First-principles data

Compound; Space group; System; Functional; Elastic Debye temperature θD [K]; expt.
C1 O1; Fm-3m, no. 225; -; r2SCAN+rVV10; 1096; C1 O1 (α, Pa-3): Debye temperature = 103.3 K (calorimetric, low-temperature limit)
GeSeO; P31; -; PBEsol; 250.6; -
Ag1 Al1 Y1; P-6m2, no. 187; -; PET-OMat-S (machine-learned potential); 311.7; -
Hf1 Mo1 N6 Zr4; C2/m, no. 12; -; r²SCAN; 432.4; -
BaSrSTe; R3m; -; r²SCAN; 230.1; -
Sn2BO3Br; P321; -; AM05; 224.6; -
C4 Nb1 W2 Zr1; P2/m, no. 10; on the lattice of HfZrW2C4; PBEsol; 627.8; -
As4 B1 Ga3; Cm, no. 8; -; SevenNet-l3i5+D3(BJ) (machine-learned potential); 279.4; -
Pd1 Sc2 Zr1; P4/mmm, no. 123; -; r²SCAN; 317.2; -
Al1 Ga1 In2 O6; Cm, no. 8; -; PBEsol; 454.0; -
Hg3 S1 Te2; C2, no. 5; C2 order with 48% unlike pairs; MACE-MPA-0 (machine-learned potential); 110.4; -
Ag1 O2 Pt1; P2/m, no. 10; -; vdW-DF2; 254.8; -